Calculated properties

With DFT-r2SCAN, we obtain for Rb3ZnSn4 [Pmmn] a V/N of 38.8 Å^3/atom.

Calculations on Na5Sr3 [P4/mmm] with DFT-r2SCAN yield an ε′(633 nm) of -8.6 and a dielectric loss factor ε″ at 633 nm wavelength of 2.1.